At the r²SCAN level, Ru replacing Rh (Ru_Rh) in RhSi2V5 in P-4m2 (1 out of 4) shows a density of states within about 0.4 eV of the Fermi energy of 0.614 states/eV per atom.
According to LDA, a neutral Ir antisite on the Nb site (IrNb) (site 1 of 2) in AlIrMo4Nb2 in Pm (32-atom simulation cell) has a density of states within about 0.4 eV of the Fermi energy of 0.910 states/eV per atom.
According to HSE06, vanadium replacing Ti in L21 AlCu2Ti (1 out of 8) has a density of states within about 0.4 eV of the Fermi energy of 0.282 states/eV per atom, a spin polarisation near the Fermi level of 6.45 %, a total spin moment ms of the cell of 2.177 μB and a largest local spin magnetic moment μ_spin of 2.429 μB.
According to r²SCAN, P substituting for Si in La4SiAs2Se in P2/m (1 in 4) (remark: doubtful: the average over energy may be far from the value at the Fermi level itself, and can even change the other way) has a density of states within about 0.4 eV of the Fermi energy of 0.215 states/eV per atom.
According to BEEF-vdW, Zr5S2 in C2/c has a density of states within about 0.4 eV of the Fermi energy of 0.728 states/eV per atom.
According to PBEsol, LaCo2Ga5 in Immm has a density of states within about 0.4 eV of the Fermi energy of 0.555 states/eV per atom, a Voigt–Reuss–Hill shear modulus of 48.53 GPa, an aggregate Young's modulus Y (VRH) of 125.4 GPa, a VRH Poisson's ratio of 0.292, a longitudinal sound velocity vl (polycrystalline) of 4.649 km s⁻¹ and a transverse elastic wave velocity in the polycrystal of 2.519 km s⁻¹.
At the SOGGA level, Ir3V2Zn in P4/mmm shows a density of states within about 0.4 eV of the Fermi energy of 0.843 states/eV per atom.
At the r2SCAN+D3(BJ)-ATM level, a neutral Ta vacancy (site 1 of 3) in Ta6Nb2CN3 in P2/m (24-atom cell) shows a density of states within about 0.4 eV of the Fermi energy of 0.389 states/eV per atom.
At the r²SCAN level, Br replacing P (BrP) in GeLa4PTe2 in P2/m (1 out of 4) shows a density of states within about 0.4 eV of the Fermi energy of 0.380 states/eV per atom.
At the vdW-DF3-opt1 level, a neutral Hf monovacancy (VHf) (next to 1 C and 3 N) in CHf2N in R3m (28-atom simulation cell) shows a density of states within about 0.4 eV of the Fermi energy of 0.240 states/eV per atom.
According to PBEsol, Cu2Pd10ReTi3 in Pmmm has a density of states within about 0.4 eV of the Fermi energy of 1.090 states/eV per atom, a spin polarisation near the Fermi level of 11.00 %, a largest local spin magnetic moment μ_spin of 1.706 μB and an excess enthalpy over a mechanical mixture of I4/mmm Ti2Pd5Cu and I4/mmm Re2Pd5Cu of 4.468 meV per atom.
At the HSE06 level, a neutral O interstitial in Ag5Pb2O6 in P-31m (39-atom cell) shows a density of states within about 0.4 eV of the Fermi energy of 0.079 states/eV per atom.